DFT results

HSE06 hybrid DFT gives Ru₂CoAl₃ (space group Cmmm, No. 65) a computed band gap of 0.00 eV.
DFT-LDA gives K3ClBr2 (space group P-3m1) a computed band gap of 4.04 eV.
HSE06 hybrid DFT gives ordered Mg₀.₂₅Zn₀.₂₅Hg₀.₅O (space group P-1, No. 2) a computed band gap of 2.75 eV.
r2SCAN meta-GGA predicts that ordered Co₂AsPSe₀.₅S₁.₅ (space group P1, No. 1) has a computed band gap of 1.16 eV.
HISS gives BaCaTiSnO₆ (space group F-43m, No. 216) a computed band gap of 5.72 eV.
HSE06 hybrid DFT predicts that ScZr₄In (space group Cmmm, No. 65) has a computed band gap of 0.00 eV.
mBJ gives RbCrF₆ (space group R-3, No. 148) (-3.6% equibiaxial strain in (0001)) a computed band gap of 2.19 eV.
DFT (PBEsol) predicts that TiVMoCo (space group F-43m) has a computed band gap of 0.00 eV.
HSE06+D3(BJ) gives HfSn₂S₆ (space group R-3, No. 148) (under 1 GPa) a computed band gap of 1.28 eV.
HSE06 hybrid DFT predicts that SrPt4O8 (space group R-3m) (on the lattice of SrNi4O8) has a computed band gap of 0.00 eV.
DFT-LDA gives CdInPTe (space group R3m, No. 160) a computed band gap of 0.00 eV.
HISS gives alpha′-CoFe ((110) biaxial strain, ε_∥ = +2.4%, ε_⊥ = 0) a computed band gap of 0.00 eV. Experiment gives unstrained CoFe (phase not stated) a band gap of 0 eV (metallic, no gap).
GW (G0W0@r2SCAN) gives Ba2Ca2SiGeS8 (space group Pm) a computed band gap of 4.41 eV.
HSE06 hybrid DFT gives LaAu₂ZnAl (space group I-4m2, No. 119) a computed band gap of 0.00 eV.
MS2 gives CaMgPd₂Si₂ (space group P-3m1, No. 164) a computed band gap of 0.00 eV.
r2SCAN meta-GGA gives SrZn₂GaSi (space group I4mm, No. 107) (uniaxially strained by +2.4% along [100], zero transverse strain) a computed band gap of 0.00 eV.